Computed values

crystal, functional, remark, result
rhombohedral Cs2O(0001)/trigonal Ge2Sb2Te5(0001), r2SCAN+rVV10 with HSE06 band edges, -, valence offset (film less substrate) -0.07 eV; conduction offset (film less substrate) 1.87 eV
P63/mmc Mo2GaC(0001) on Fd-3m HfW2(111), r2SCAN+rVV10, -, work of separation 6.34 J/m²; shortest distance across 2.77 Å; contact potential -0.39 eV
cubic LaSb(100)/tetragonal TeO2(101) Schottky contact, r2SCAN+rVV10 with HSE06 band edges, this method failed a lab check: a barrier's change between two metals on one substrate, electron barrier 0.99 eV; hole barrier 3.14 eV
Rh(001) on LiNbO3(11−20) (lithium niobate structure), r2SCAN+rVV10 with HSE06 band edges, -, electron barrier 1.32 eV
GaAs0.75P0.25–In0.0625Al0.9375As0.625P0.375 heterointerface on GaAs(001), HSE06 + spin-orbit coupling, -, electron barrier from the first layer into the second -0.129 eV; hole barrier from the first layer into the second 0.603 eV; computed first layer's gap 1.506 eV; computed second layer's gap 1.980 eV
Ni2Ga3 on CdZnTe2(001), r2SCAN meta-GGA, -, interface energy 1.14 J/m²
"a-Al2O3–crystalline Ta3Nb interface, with 2 interfacial O atoms per nm²", r2SCAN meta-GGA, a learned potential made the glass; this method failed its lab check, effective work function 3.935 eV
orthorhombic BaMgF4(010)/zircon-type CaCrO4(101) junction, r2SCAN+rVV10, -, work of separation 0.86 J/m²; shortest distance across 2.21 Å; interface dipole 1.37 eV
rhombohedral Ga2O3(01-12)/orthorhombic Ge2ON2(110) junction, r2SCAN+rVV10, -, work of separation 2.61 J/m²; shortest distance across 1.79 Å; interface dipole -0.14 eV
"a-Al2O3–largely disordered AlNi interface, with 7 interfacial O atoms per nm²", r2SCAN meta-GGA, a learned potential made the glass; this method failed its lab check, effective work function 4.290 eV
hexagonal WS2(0001)/hexagonal SrP(10-10) junction, r2SCAN+rVV10, -, work of separation 0.70 J/m²; shortest distance across 2.97 Å; interface dipole 1.67 eV
Cmcm ZrSi(010) on I4/mmm Li2CN2(101), r2SCAN+rVV10, this method failed a lab check: work of separation, work of separation 0.43 J/m²